Simulation summary

According to r2SCAN+rVV10, C2/m Nb6C5(021) on P63/mmc Ru(0001) has an interfacial work of separation of 3.93 J m⁻², a shortest nearest-neighbor distance across the interface of 2.08 Å and a V_CPD of -1.64 eV.
At the r2SCAN+rVV10 level, a rhombohedral Sb (0001)/rhombohedral Bi2Te2Se (0001) junction (remark: this method failed a lab check: work of separation) shows an interfacial work of separation of 0.381 J m⁻².
According to r2SCAN+rVV10, a hexagonal C (0001)/cubic ZnS (110) junction (remark: this method failed a lab check: work of separation) has an interfacial work of separation of 0.251 J m⁻².
According to r2SCAN+rVV10, P-6m2 WC(10-10) on Pm-3m NiAl(110) has an interfacial work of separation of 3.85 J m⁻², a shortest nearest-neighbor distance across the interface of 1.87 Å and a V_CPD of 0.511 eV.
According to r2SCAN+rVV10, Pm-3m CoAl(110) on I4/m Ti5Se4(100) has an interfacial work of separation of 1.42 J m⁻², a shortest nearest-neighbor distance across the interface of 2.23 Å and a V_CPD of 1.51 eV.
According to r2SCAN+rVV10, a tetragonal BiOI (001)/tetragonal Ba2ZrO4 (001) junction has an interfacial work of separation of 0.318 J m⁻², a shortest nearest-neighbor distance across the interface of 3.82 Å and an interfacial dipole of 1.08 eV.
According to r2SCAN+rVV10, a cubic KZnF3 (110)/cubic SrTiO3 (110) junction, lattice match 2 has an interfacial work of separation of 2.20 J m⁻², a shortest nearest-neighbor distance across the interface of 1.94 Å and an interfacial dipole of 0.384 eV.
At the r2SCAN+rVV10 level, a tetragonal InBi (001)/fcc Cu (100) junction shows an interfacial work of separation of 1.31 J m⁻², a shortest nearest-neighbor distance across the interface of 2.77 Å and a V_CPD of 0.0410 eV.